DFT-PBE run on Cu2ZnPbS4 (space group I-4) finished: volume = 21.3 Å³/atom
DFT-PBEsol run on LaYCuO4 (space group I4mm), neutral vacant La site, relative to the pure elements, supercell of 35 atoms finished: formation energy = 12.74 eV